Calculated properties

Crystal & System & Theory & Remark & Molecular adsorption energy (negative if bound) [eV] \\
\hline
a-SiO2 with a surface OH coverage of 4.1 per nm² & tricarbonyl(cycloheptatriene)molybdenum adsorbed on a full inhibitor layer of bis(dimethylamino)dimethylsilane (bound by SiMe2(NMe2)2 + H* → SiC4H12N* + C2H7N; 2.1 per nm²), 1.45 nm² cell & rev-vdW-DF2//r2SCAN+rVV10 & not checked against measurements; one patch of a glass that a learned potential made; the slab has a lower form & -0.78 \\